## Hf3CoRh2Bi3 in Imm2, gap: G0W0, wavelength: 365, period: 100, width: 30, height: 150
r2SCAN with the gap of G0W0 from r2SCAN, with independent particles results
film's refractive index n at 365 nm: 3.97
film's extinction coefficient k at 365 nm: 2.81

## TaWB in Ima2, gap: HSE06, wavelength: 365, period: 100, width: 30, height: 150
PBEsol, with independent particles results
film's refractive index n at 365 nm: 3.36
film's extinction coefficient k at 365 nm: 2.90

## Rh3Ir5Sb8Se6S2 in R3, gap: G0W0, wavelength: 365, period: 100, width: 30, height: 150
r2SCAN with the gap of G0W0 from r2SCAN, with independent particles results
film's refractive index n at 365 nm: 3.90
film's extinction coefficient k at 365 nm: 2.48

## LiScRhSb in F-43m, gap: HSE06, wavelength: 365, period: 100, width: 30, height: 150
PBEsol with the gap of HSE06, with independent particles results
film's refractive index n at 365 nm: 3.63
film's extinction coefficient k at 365 nm: 2.25

## Zr2TiIr3BiSb2 in I-4m2, gap: G0W0, wavelength: 365, period: 100, width: 30, height: 150
r2SCAN with the gap of G0W0 from r2SCAN, with independent particles results
film's refractive index n at 365 nm: 3.62
film's extinction coefficient k at 365 nm: 2.61

## ErZr3Ru4 in Im-3m, gap: HSE06, wavelength: 365, period: 100, width: 30, height: 150
r2SCAN+U, with independent particles results
film's refractive index n at 365 nm: 3.53
film's extinction coefficient k at 365 nm: 2.31

## MgHf2CoNi2Sb3 in P3m1, gap: HSE06, wavelength: 365, period: 100, width: 30, height: 100
r2SCAN with the gap of HSE06, with independent particles results
film's refractive index n at 365 nm: 3.90
film's extinction coefficient k at 365 nm: 2.43

## Sc3Au3SnGe2 in P3m1, gap: HSE06, wavelength: 365, period: 100, width: 30, height: 150
r2SCAN with the gap of HSE06, with independent particles results
film's refractive index n at 365 nm: 3.01
film's extinction coefficient k at 365 nm: 2.86

## ZrPtGe in F-43m, gap: G0W0, wavelength: 365, period: 100, width: 30, height: 150
r2SCAN with the gap of G0W0 from r2SCAN, with independent particles results
film's refractive index n at 365 nm: 3.87
film's extinction coefficient k at 365 nm: 3.47

## Mg5Ag2Sb4 in I-4, gap: G0W0, wavelength: 365, period: 100, width: 30, height: 150
r2SCAN with the gap of G0W0 from r2SCAN, with independent particles results
film's refractive index n at 365 nm: 4.42
film's extinction coefficient k at 365 nm: 1.92

## LiCuO2 in R-3m, gap: G0W0, wavelength: 365, period: 100, width: 30, height: 150
r2SCAN+U with the gap of VASP's G0W0 from r2SCAN, with independent particles results
film's refractive index n at 365 nm: 2.22
film's extinction coefficient k at 365 nm: 2.62

## ErZrRu2 in Fm-3m, gap: HSE06, wavelength: 365, period: 100, width: 30, height: 150
r2SCAN+U, with independent particles results
film's refractive index n at 365 nm: 3.31
film's extinction coefficient k at 365 nm: 1.93

## Tc3O8 in Cmmm, gap: HSE06, wavelength: 365, period: 100, width: 30, height: 150
r2SCAN, with independent particles results
film's refractive index n at 365 nm: 2.57
film's extinction coefficient k at 365 nm: 1.80

## Ir2Te5 in P-1, gap: HSE06, wavelength: 365, period: 100, width: 30, height: 150
r2SCAN+rVV10, with independent particles results
film's refractive index n at 365 nm: 3.52
film's extinction coefficient k at 365 nm: 2.82

## Bi2SnS4 in Pnma, gap: HSE06, wavelength: 365, period: 100, width: 30, height: 150
r2SCAN with the gap of HSE06, with independent particles results
film's refractive index n at 365 nm: 4.10
film's extinction coefficient k at 365 nm: 2.47

## Zr3Os2AuSb3 in Imm2, gap: HSE06, wavelength: 365, period: 100, width: 30, height: 150
PBEsol with the gap of HSE06, with independent particles results
film's refractive index n at 365 nm: 4.28
film's extinction coefficient k at 365 nm: 2.89